Simulation summary

Q: What does HSE06 give for interstitial-type O defect near the boundary of non-crystalline ZrO2 on non-crystalline Al2O3 (amorphous ZrO2 layer, 3.2 Å away from interface 2, bonded to 2 oxygen when the charge is +2 and to 3 zirconium when it is -2, Fermi level at the top of the valence band of amorphous ZrO2, with respect to O2 molecules) (remark: one site in one model; the defect moves or rebonds away from this site; its depth differs with its charge; not checked against measurements)?
A: The E^f (q = -1) is 2.85 eV.

Q: What does HSE06 give for interstitial Si near the interface of HfO2/SiO2 on Si(001) (1.7 Å into the amorphous SiO2 from interface 2, the first interface of SiO2 with HfO2, bonded to 2 O at charge +2, bonded to 3 O + 1 Si at charge 0, Fermi level at the VBM of Si, against Si) (remark: one site in one model; includes a wider rearrangement of the stack; not converged with the cell's size; not checked against measurements)?
A: The E^f (q = +2) is 0.05 eV and the E^f (q = +1) is 1.27 eV.

Task: estimate the r²SCAN result for interstitial-type C defect near the boundary of non-crystalline Al2O3 on non-crystalline InGaZn4O7 (5.7 Å into the amorphous InGaZn4O7 from interface 2, bonded to 3 O at charge +4, bonded to 1 In + 2 O at charge +2, Fermi level at the VBM of amorphous InGaZn4O7, against graphite) (remark: one site in one model; not checked against measurements).
Answer: E^f (q = +2) -0.25 eV

Task: estimate the HSE06 result for interstitial H near the interface of Hf0.5Zr0.5O2/SiO2 on Si(001) (0.6 Å into the amorphous SiO2 from interface 2, the first interface of SiO2 with Hf0.5Zr0.5O2, bonded to 1 O at charge +1, bonded to 1 Hf at charge -1, Fermi level at the VBM of Si, against H2 molecules) (remark: one site in one model; the H stays a proton, with its electrons on the stack's own atoms; not checked against measurements).
Answer: E^f (q = 0) 1.05 eV

Task: estimate the rev-vdW-DF2 result for C2H5 adsorbed on η2-CuAl(001) terminated by Al and Cu (axes b < c < a) (remark: this method missed its lab check).
Answer: E_f (vs. CH4(g), H2(g)) 0.63 eV

Task: estimate the rev-vdW-DF2 result for CH2CHCH adsorbed on Ni-terminated δ-Ni2Si(100) (axes b < a < c) precovered with 5.7 SiCl per nm² (1.05 nm² cell) (remark: this method missed its lab check on clean surfaces; the layer rearranges into a higher form than its reference, and a lower one may exist).
Answer: E_f (vs. CH4(g), H2(g)) 3.13 eV and E_ads − E_ads(clean surface), positive if weaker 0.29 eV

Task: estimate the RPBE//rev-vdW-DF2 result for Cp adsorbed on Mo/Si-terminated tetragonal MoSi2(110) (remark: the same calculation in rev-vdW-DF2 missed its lab check).
Answer: E_f (vs. CH4(g), H2(g)) 6.64 eV

Q: What does r²SCAN give for N substituting for O near the a-Al2O3/a-In3GaZn2O8 interface (0.1 Å into the amorphous In3GaZn2O8 from interface 1, at a site bonded to 1 Al + 1 Ga + 1 In, Fermi level at the VBM of amorphous In3GaZn2O8, against N2 molecules and O2 molecules) (remark: one site in one model; includes a wider rearrangement of the stack; an unsure charge correction; its depth differs with its charge; not checked against measurements)?
A: The E^f (q = +3) is 1.30 eV.

Task: estimate the HISS result for interstitial Cl in amorphous In-Ga-Zn-O with an In:Ga:Zn atomic ratio of 4:1:1 (site in which it sits as a chloride ion with charge -1, bond lengths Cl–Zn 2.33/2.52 Å and Cl–In 2.64 Å, Fermi level at E_CBM, μ_Cl = ½E_tot(Cl2)) (remark: a learned potential made the glass; not checked against measurements; one site in one model; includes a lasting rearrangement of the glass).
Answer: defect formation energy E^f[X^q] for q = -1 -1.92 eV

Task: estimate the HSE06 result for interstitial-type B defect near the boundary of non-crystalline HfO2 on non-crystalline InGaZn4O7 (1.3 Å into the amorphous InGaZn4O7 from interface 2, bonded to 4 O at charge +3, Fermi level at the VBM of amorphous InGaZn4O7, against α-rhombohedral B) (remark: one site in one model; includes a wider rearrangement of the stack; not converged with the cell's size; not checked against measurements).
Answer: E^f (q = +3) -11.34 eV

Q: What does optB88-vdW//rev-vdW-DF2 give for adsorbed CHOH on Ir(111) with preadsorbed PF3 at 2.9 per nm² (supercell area of 1.03 nm²) (remark: the same calculation in rev-vdW-DF2 missed its lab check on clean surfaces)?
A: The E_f [CH4(g)/H2O(g)/H2(g) reference] is 0.87 eV and the E_ads − E_ads(clean surface), positive if weaker is -0.04 eV.

Q: What does HISS give for interstitial Cl in non-crystalline Ga-Zn oxide of metal ratio Ga:Zn = 1:1 (where the charge -1 state is a chloride ion with Cl bound to one Zn at 2.34 Å and another at 2.34 Å, Fermi energy at the conduction band edge, relative to half a Cl2 molecule) (remark: a learned potential made the glass; not checked against measurements; one site in one model)?
A: The defect formation energy E^f[X^q] for q = -1 is -1.71 eV.

Q: What does optB88-vdW//rev-vdW-DF2 give for SiH3 adsorbed on Si-terminated CoSi2(111) precovered with 1.3 iPr-amd per nm² (1.49 nm² cell, iPr-amd: N,N'-diisopropylacetamidinate) (remark: the same calculation in rev-vdW-DF2 missed its lab check on clean surfaces)?
A: The E_f (vs. SiH4(g), H2(g)) is -0.63 eV.

Task: estimate the HSE06 result for an O vacancy near the interface between amorphous Al2O3 and bixbyite In2O3(001), Al2O3 on top (3.0 Å into the amorphous Al2O3 from interface 1, at a site bonded to 3 Al, Fermi level at the VBM of bixbyite In2O3, against O2 molecules) (remark: one site in one model; not checked against measurements).
Answer: E^f (q = +1) 3.46 eV and E^f (q = 0) 6.26 eV

Task: estimate the HSE06 (relaxed in HSE06) result for interstitial Cl in amorphous In-Ga-Zn oxide (In:Ga:Zn = 1:1:4) (at a site where it rests at charge -1 as a chloride ion, with Cl bonded to Zn at 2.45 Å, Zn at 2.49 Å, Zn at 2.65 Å, Zn at 2.76 Å, Fermi level at the conduction band minimum, against ½Cl2) (remark: a learned potential made the glass; not checked against measurements; one site in one model; includes a lasting rearrangement of the glass).
Answer: defect formation energy E^f[X^q] for q = -1 -0.93 eV

Task: estimate the HSE06 result for interstitial O in the near-interface region of the Al2O3/As-terminated In0.5Ga0.5As(001) system (5.2 Å into the amorphous Al2O3 from interface 2, the lower As-terminated (001) face of In0.5Ga0.5As against Al2O3, bonded to 3 Al at charge -2, Fermi level at the VBM of In0.5Ga0.5As, against O2 molecules) (remark: one site in one model; not checked against measurements).
Answer: E^f (q = -2) -2.60 eV